orthorhombic MgCu2F6 [Pnnm, no. 58] by r²SCAN -> volume 12 Å³/atom
rhombohedral PbCsF3 [R3c, no. 161] by r²SCAN -> computed least direct gap slope with log volume -1.11 eV, hydrostatic bulk modulus 32.2 GPa
hexagonal WBa3N3 [P63/m, no. 176] by r²SCAN+rVV10 -> electrons outside the atoms per formula unit 0.20
BaCoGa4 [Pmma] by r²SCAN -> formation energy -0.3 eV/atom